{"compound": "polar Pca2_1 Hf₀.₅Zr₀.₅O₂(001) slab between the (110) faces of two molybdenum electrodes shorted together", "system": "8 cation planes thick, ordered alloy, bcc Mo strained to fit the film, abrupt single-domain model, polarization counted from cubic fluorite, with Y in place of all the outermost cations and 1/2 O removed for each outermost cation at its top interface, polarized away from the top interface, at the interface that the polarization points away from", "method": "r²SCAN+rVV10", "remark": "not checked against measurements", "distance from the film's outermost cations to the electrode's first plane [Å]": 3.07, "buckling of the electrode's first plane [Å]": 0.17, "Bader charge of the nearer half of the electrode [e/nm²]": 0.77, "mean Bader charge of the film's outermost O [e]": -1.21, "greatest height of the film's O beyond its outermost cations [Å]": 1.78}
{"compound": "the gas-phase dissociation SnF4(C2H4)⁻ → SnF3(C2H4)⁻ (as loosely held pieces) + F", "method": "ωB97M-V//ωB97X-D3(BJ)", "remark": "not checked against measurements", "dissociation energy at 0 K [eV]": 2.66}